First-principles data

With HSE06 hybrid DFT, we obtain for Ti2W3N5 (P-6m2) a mean density of states in a window of roughly ±0.4 eV centred on EF of 0.207 states/eV per atom.